Calculated properties

barium molybdenum oxide Ba3Mo2O9 [R-3c, rhombohedral], Ta at the Mo position (Ta_Mo) by r²SCAN, against HSE06's band edges -> donor transition level below the conduction band minimum 3.22 eV, acceptor level position above E_v 0.99 eV, deepest defect level measured from the nearest band edge 0.99 eV
8-manganese tetraphosphide [C2/c, monoclinic], Fe at the Mn position (Fe_Mn) by r²SCAN, against HSE06's band edges -> donor transition level below the conduction band minimum 0.77 eV, acceptor level position above E_v 1.37 eV, deepest defect level measured from the nearest band edge 0.77 eV, defect emission peak energy 0.51 eV, defect capture barrier E_b (classical) 0.18 eV
Ag6GeO4(SO4) [I41/amd, tetragonal], Mn at the Ge position (Mn_Ge) by a hydrogen-like model (on r²SCAN's band mass) (remark: a hydrogen-like estimate) -> donor transition level below the conduction band minimum 0.23 eV, deepest defect level measured from the nearest band edge 0.23 eV
copper gallium aluminum sulfide Cu2GaAlS4 [I-4, tetragonal], N interstitial defect (N_i) by r²SCAN, against HSE06's band edges -> donor transition level below the conduction band minimum 2.03 eV, acceptor level position above E_v 1.59 eV, deepest defect level measured from the nearest band edge 1.02 eV
In4SnSe4 [Pa-3], interstitial Pd by r²SCAN, against HSE06's band edges -> donor transition level below the conduction band minimum 0.99 eV, deepest defect level measured from the nearest band edge 0.63 eV
Wadsley–Roth Nb9VO25, Ge at the Nb position (Ge_Nb) by r²SCAN, against HSE06's band edges -> donor transition level below the conduction band minimum 2.26 eV, acceptor level position above E_v 1.25 eV, deepest defect level measured from the nearest band edge 1.25 eV
Cd4Se3S [Pmn21], interstitial Ag by a hydrogen-like model (on r²SCAN's band mass) (remark: a hydrogen-like estimate) -> donor transition level below the conduction band minimum 0.02 eV, deepest defect level measured from the nearest band edge 0.02 eV
Bi14O20(SO4) [Cm, monoclinic], Pb at the Bi position (Pb_Bi) by r²SCAN, against HSE06's band edges -> donor transition level below the conduction band minimum 2.75 eV, deepest defect level measured from the nearest band edge 1.19 eV, dopant acceptor ionisation energy from the valence-band edge 1.19 eV